Calculations on one Na atom adsorbed on 4% biaxially tensile-strained free-standing monolayer h-BN with a single B vacancy with HSE06+rVV10 on r2SCAN+rVV10 geometries (remark: not checked against measurements; leaving the opening costs more) yield an energy barrier for passing through the monolayer from the landing site of 2.27 eV.

With HSE06 on r2SCAN geometries, we obtain for an In atom (bonded to 5 O at 2.04 to 2.30 Å) in amorphous In-Ga-Zn oxide (In:Ga:Zn = 1:1:2) (defect-free, quenched sample 4) (remark: such values missed their lab check, which had only other elements; a learned potential made the glass) a C_Q(¹¹⁵In) of 341 MHz.

With PBE0-D3(BJ), we obtain for gaseous LaCl3(py) (py: pyridine) a shortest centre–ligand La–Cl bond length of 2.599 Å, a longest La-Cl bond length, centre to ligand of 2.616 Å, a La-N bond length (central atom to ligand) of 2.583 Å, an intrinsic atomic orbital partial charge on the central lanthanum of 1.13 e and a net atomic charge of the central lanthanum atom by Bader partitioning of 2.11 e.

Calculations on the surface step CH2NC(CH3)NC* + O* → CHNC(CH3)NC* + OH* on the (111) face of iridium with harmonic transition-state theory on rev-vdW-DF2 (remark: this method missed its lab check on barriers) yield a log10 of the forward rate constant in site⁻¹ s⁻¹ at 200 °C and unit coverages of 3.6, a log10 of the forward rate constant in site⁻¹ s⁻¹ at 300 °C and unit coverages of 5.2, a log10 of the forward rate constant in site⁻¹ s⁻¹ at 400 °C and unit coverages of 6.4 and a log10 of the backward rate constant in site⁻¹ s⁻¹ at 300 °C and unit coverages of 5.6.

Calculations on an O atom (bonded to 2 In and 2 Zn; 2.86 Å from the defect) at an O vacancy holding one H (charge -1; as H on metal; the missing O was bonded to 1 In, 1 Ga and 2 Zn; nearest metals In at 1.8 Å, Zn at 2.0 Å, Zn at 2.3 Å, Ga at 2.7 Å and Ga at 3.5 Å) in amorphous In-Ga-Zn-O (In:Ga:Zn = 2:1:1) with LAK on r2SCAN geometries (remark: such values missed their lab check; a learned potential made the glass; it may ionize in a larger cell; metals trap two of the electrons, and in HSE06 such forms are almost never as stable as charge +1) yield a ¹⁷O quadrupolar coupling constant C_Q of 2.25 MHz.

Calculations on the gas-phase dissociative electron attachment e⁻ + tBuCOOH → CH3C(CH2)(CH3)C(O)OH + H⁻ (parent molecule: pivalic acid) with CCSD(T)//ωB97X-D3(BJ) (remark: not checked against measurements) yield a 0 K thermochemical threshold energy of 3.62 eV.

Calculations on the reaction cyclo[CH(SiCl2)CHCHCHCH]* → cyclo[CH(SiCl)CHCHCHCH]* + Cl* on Ni/Si-terminated NiSi(111) with harmonic transition-state theory on optB88-vdW//rev-vdW-DF2 (remark: the same calculation in rev-vdW-DF2 missed its lab check on barriers) yield a log10 of the forward rate constant in s⁻¹ at 200 °C of 12.7, a log10 of the forward rate constant in s⁻¹ at 300 °C of 12.9, a log10 of the forward rate constant in s⁻¹ at 400 °C of 13.0 and a log10 of the backward rate constant in site⁻¹ s⁻¹ at 300 °C and unit coverages of 10.5.

With r2SCAN ΔSCF on r2SCAN+rVV10 geometries, we obtain for a C atom (in CO; bonded to O, and to O and Si of the surface) of reacted CO (inserted into a surface Si-O bond) on dried amorphous SiO2, with strained, exposed Si and 1.4 free OH per nm² (coverage 0.69 per nm²) (remark: not checked against measurements; one small patch, and a learned potential made the glass; the surface is metastable, as it has a lower form; other products may be lower) an initial-state C 1s chemical shift referenced to O-bonded C in the free CO molecule of 1.25 eV.

Calculations on an O atom (bonded to 2 Ga and 2 Zn; 3.48 Å from the defect) at interstitial H (charge +1; as a hydroxyl; nearest metals Ga at 2.4 Å, Zn at 2.6 Å, In at 2.6 Å, Ga at 2.7 Å and Zn at 2.9 Å) in amorphous In-Ga-Zn-O (In:Ga:Zn = 1:3:2) with HSE06 on r2SCAN geometries (remark: such values missed their lab check; a learned potential made the glass; the sign means little, as η is near 1) yield a ¹⁷O quadrupolar coupling constant C_Q of -2.01 MHz.

Calculations on atomic O adsorbed on bare 4H-SiC(11-20) (coverage 0.93 per nm²) with rev-vdW-DF2//r2SCAN+rVV10 (remark: the same calculation in r2SCAN+rVV10 missed its lab check; a bond of the surface opens) yield an adsorption energy E_ads (negative = exothermic) of -5.98 eV and an adsorption energy relative to ½ O2 of -2.90 eV.

Calculations on Ti substituting for W in free-standing monolayer 2H-WSe2 with rev-vdW-DF2 yield an equilibrium charge state at midgap of -1 e.

Calculations on interstitial O in amorphous Ga-Zn oxide (Ga:Zn = 1:2) (at a site where it rests at charge 0 as a peroxide ion, with O bonded to Zn at 1.92 Å, Zn at 2.08 Å, and O bonded to Ga at 1.88 Å, Zn at 2.03 Å) with HISS (remark: a learned potential made the glass; not checked against measurements, and a related check on crystals missed; a single hole may be bound too weakly; one site in one model; includes a lasting rearrangement of the glass) yield an effective Hubbard correlation energy U of the defect of -0.56 eV.